First-principles data

With r2SCAN, we obtain for LaAgIn in P-62m an electric field gradient V$_{zz}$ at La of 2.06 ×10²¹ V/m², an electric field gradient asymmetry η at the lanthanum nucleus of 0.80, a La NQCC (absolute value) of 10.2 MHz, a highest pure quadrupole resonance frequency of lanthanum of 2.05 MHz, an electric field gradient V$_{zz}$ at In of 6.96 ×10²¹ V/m² and an electric field gradient asymmetry η at the indium nucleus of 0.23.
Calculations on KCeBr5 in C2/c with r2SCAN+rVV10 yield a shortest Ce–Br bond length of 2.71 Å and a shortest K–Br bond length of 3.28 Å.
Calculations on ordered AcMg$_{0.75}$Cd$_{0.25}$ in P4/mmm with r2SCAN yield a hyperbolic window width of 0.00 eV and an average interband ε₂ between 800 and 2500 nm of 34.
With r2SCAN, we obtain for Y$_{2}$Pd$_{3}$Au$_{2}$ in C2/m an ε″ (interband, 3 eV) of 12 and an ε″ (interband, 5 eV) of 9.0.
Calculations on ordered Na$_{1.5}$Li$_{0.5}$PaSe$_{3}$ in C2/m with r2SCAN+rVV10 yield an E_above_hull of 3 meV per atom, an atomisation energy per atom of 4.48 eV atom⁻¹, a volumetric mass density of 5.49 g/cm³ and a SOC-corrected formation energy of -1.566 eV atom⁻¹.
Calculations on TaBSe in R-3m with r2SCAN+rVV10 yield a mean Bader effective charge Q$_{B}$ of Ta of 1.59 e, a mean Bader effective charge Q$_{B}$ of B of -0.86 e and a mean Bader effective charge Q$_{B}$ of Se of -0.73 e.
Calculations on GaTaBr6 in C2/m with HSE06 yield a calculated band gap of 1.2 eV.
With r2SCAN, we obtain for SrIn$_{2}$SnO$_{6}$ in R$\bar{3}$ an elastic constant C$_{11}$ of 240 GPa, an elastic constant C$_{12}$ of 90.1 GPa, an elastic constant C$_{13}$ of 40.3 GPa, an elastic constant C$_{33}$ of 120 GPa, an elastic constant C$_{44}$ of 30.9 GPa and an elastic constant C$_{14}$ of 1.1 GPa.
Calculations on La$_{2}$MgTe$_{4}$ in I$\bar{4}$2d with r2SCAN+rVV10 yield an atomic volume of 31 Å³ per atom.
Calculations on Rh$_{3}$In$_{2}$Se$_{2}$ in R$\bar{3}$m with r2SCAN yield a plasma frequency of 3.00 eV, an rms Fermi velocity ⟨v_F²⟩^(1/2) of 3.68 ×10⁵ m/s, a ρ$_{0λ}$ product of 20.9 ×10⁻¹⁶ Ω m², a minimum plasma frequency of 2.85 eV, a max. plasma freq. of 3.28 eV and a figure of merit ρλ along the optimal transport axis of 17.4 ×10⁻¹⁶ Ω m².
With r2SCAN, we obtain for Fe$_{3}$RhPd$_{2}$ in Cmmm a calculated band gap of 0.0 eV.
With r2SCAN, we obtain for Ba$_{2}$ZnRuO$_{6}$ in Fm$\bar{3}$m a Ba 5d partial density of states at the Fermi level per eV per Ba atom of 0.10, a Zn 3d partial density of states at the Fermi level per eV per Zn atom of 0.022, a Ru 4d partial density of states at the Fermi level per eV per Ru atom of 2.35 and an O 2p partial density of states at the Fermi level per eV per O atom of 0.61.
With r2SCAN, we obtain for Cs2PbTa6Cl18 in R-3 a m$_{e}$* in the ab plane of 10 m_0 and a m$_{e}$* along c of 19 m_0.
With r2SCAN, we obtain for CdSiAsP in Cc a band center ε_4p − E$_{VBM}$ of occupied As states of -2.63 eV, a P 3p PDOS per atom integrated over occupied states of 4.1 and a band center ε_3p − E$_{VBM}$ of occupied P states of -3.03 eV.
With r2SCAN, we obtain for Cu8Zn2Si in C2/m a shortest Cu–Si bond length of 2.47 Å, a shortest Cu–Zn bond length of 2.50 Å and a NN Cu–Cu separation of 2.51 Å.
With r2SCAN+rVV10, we obtain for SbPCl$_{4}$F$_{6}$ in P4/n an E_above_hull of 136 meV per atom, an atomisation energy per atom of 3.30 eV atom⁻¹, a volumetric mass density of 2.98 g/cm³ and a SOC-corrected formation energy of -1.889 eV atom⁻¹.